Within B3LYP-D4/C-PCM with no outer waters, [WO2F2(OH)(H2O)]⁻ in aqueous solution (distorted octahedral singlet complex) is found to have a minimum bond length r_min(W–F) of 1.952 Å, a largest tungsten–fluorine bond distance of 2.014 Å, a shortest bond length from W to oxo of 1.739 Å, a longest bond length from W to oxo of 1.748 Å, a bond distance between tungsten and the hydroxyl oxygen of 1.947 Å and a r(W–O_water) of 2.417 Å.
[WOF4(OH)]⁻ in aqueous solution (singlet state, octahedral geometry) was studied in B3LYP-D4/C-PCM with no outer waters, where its minimum bond length r_min(W–F) equals 1.914 Å, its largest tungsten–fluorine bond distance equals 2.012 Å, its bond distance between tungsten and the oxo oxygen equals 1.721 Å and its bond distance between tungsten and the hydroxyl oxygen equals 1.895 Å.
Within B3LYP-D4/C-PCM with no outer waters, aqueous [WF5(H2O)] (octahedral, doublet) is found to have a minimum bond length r_min(W–F) of 1.865 Å, a largest tungsten–fluorine bond distance of 1.923 Å and a r(W–O_water) of 2.079 Å.